Computed values

At the DFT (r2SCAN) level, Ag replacing B in c-BN shows a shortest Ag–N bond length, q = -1 of 1.91 Å, a distance of the Ag atom from the lattice site, charge -1 of 0.01 Å, a shortest Ag–N bond length, q = -2 of 1.95 Å and a distance of the Ag atom from the lattice site, charge -2 of 0.01 Å.